Computed values

Nb2NCl2 (space group R-3m) by rev-vdW-DF2 => magnetic moment 0.00 μB per atom
tetragonal Na4AuHg (space group I422) by DFT (PBEsol) => volume per atom 26.4 A^3/atom
NbO(PO4) (space group P4mm) by r2SCAN meta-GGA => ΔEf -2.68 eV atom⁻¹
tetragonal Ca3SnF4 (space group P4/mmm) by r2SCAN+rVV10 => transparency bandwidth above the lowest plasmon energy 0.68 eV, energy width of the hyperbolic regime 2.09 eV, chroma 70, lightness index L* 76, a* 0.00, b* color value (+ yellow, − blue) 70
tetragonal gallium(I) tetrachloroaluminate (space group I41/a) by r2SCAN+rVV10 => computed min. direct gap 4.64 eV
monoclinic PdICl (space group P21/c) by r2SCAN+rVV10 => ΔEf -0.49 eV atom⁻¹
MgGeTeO6 (space group P312), temperature: 300, carriers: electrons, doping: 19 by r2SCAN's bands with HSE06's correction to the gap (with spin-orbit coupling) => computed Eg (with SOC) 4.86 eV
tetragonal silver zinc pyrophosphate (space group P42/mnm), gap: own, wavelength: 486, thickness: 500 by r2SCAN with independent particles and r2SCAN's gap => α at λ = 486 nm 0.00 per μm, photovoltaic efficiency limit for an absorber thickness of 500 nm 1.3 %, high-frequency dielectric constant ε∞ in the independent-particle approximation 3.16
CaCu2Zn3 (space group P6/mmm) by r2SCAN meta-GGA => ΔEf -0.24 eV atom⁻¹
monoclinic ThIrB (space group P21/c) by DFT (PBE) => magnetic moment 0.00 μB per atom
trigonal copper(II) telluride (space group P-3m1) by r2SCAN+rVV10 => decomposition energy ΔEd (compound minus competing phases) 8 meV/atom, N(EF) 0.52 per eV per atom
monoclinic TiVN3 (space group Cc) by r2SCAN meta-GGA => largest squared coupling factor of the longitudinal thickness mode 1.3 %, maximum longitudinal piezoelectric strain coefficient 3.8 pC/N, largest e33 over all crystal orientations 0.68 C/m², highest e31,f of a substrate-clamped film 0.79 C/m², g33,max 21.7 mV m/N, highest thin-film figure of merit for energy harvesting (e31,f²/ε) 3.5 GPa
orthorhombic CaCuScS3 (space group Cmcm) by HSE06 hybrid DFT => computed bandgap 1.87 eV
cubic YIrP (space group P213) by r2SCAN meta-GGA => energy width of the hyperbolic regime 0.00 eV, chroma 3, lightness index L* 76, a* -1, b* color value (+ yellow, − blue) -3, solar absorptivity of a planar surface 50 %
beta-gallium oxyhydroxide by r2SCAN, on the structure from r2SCAN+D4 => electronic contribution to the dielectric constant (r2SCAN) 3.65
trigonal ditantalum nitride (space group P-3m1) by r2SCAN meta-GGA => crystallographic density Dx 15.59 g/cc, decomposition energy ΔEd (compound minus competing phases) 122 meV/atom, atomisation energy per atom 7.81 eV atom⁻¹, N(EF) 0.37 per eV per atom [observed: Ta2N (P63/mmc): cohesive energy 7.98 eV per atom (atomization enthalpy at 298 K, thermochemical cycle); Ta2N (hexagonal, P63/mmc): density 15600 kg/m³]
thiospinel CuRh2S4 by r2SCAN meta-GGA => solar absorptivity of a planar surface 60 %, visible light transmittance of a film 200 nm thick 0.0 %, ωp,mid/ωp,max (principal values) 1
hexagonal BaZn2 (space group P6/mmm) by r2SCAN meta-GGA => magnetic moment 0.00 μB per atom
tetragonal BaAc2Bi4Te2 (space group P4mm) by the learned potential PET-MAD, at its own relaxed structure and not DFT's => MLIP-relaxed volume 37.84 A^3/atom, MLIP formation energy (MLIP-relaxed structures) -1.158 eV atom⁻¹, MLIP energy above competing phases (MLIP-relaxed structures) 55 meV/atom
orthorhombic SbAsF6 (space group Fdd2) by DFT (PBEsol) => magnetic moment 0.00 μB per atom
orthorhombic TlCuHfSe3 (space group Cmcm) by r2SCAN+rVV10 => magnetic moment 0.00 μB per atom
phenakite (beryllium silicate) by r2SCAN, of the electrons alone, at long wavelengths => n_max − n_min 0.014, n 1.656 [observed: size of the birefringence 0.016 (phenakite, single crystal, at 589 nm), refractive index 1.65 (phenacite, at 589 nm, single value)]
monoclinic P2TeO7 (space group P21/c) by r2SCAN+rVV10 => position of the strongest infrared absorption line in the range 770 to 1250 cm⁻¹ 958 1/cm, strength of the most intense infrared absorption line from 770 to 1250 cm⁻¹, normalised to the whole-spectrum total 22 %, IIR of the most intense line in the range 770–1250 cm⁻¹ 2346 km/mol per formula unit, volume-normalised total infrared band strength in the range 770–1250 cm⁻¹ 61.58 km/mol per Å³
rhombohedral Li4SrAs2 (space group R-3m) by HSE06 hybrid DFT => computed min. direct gap 2.15 eV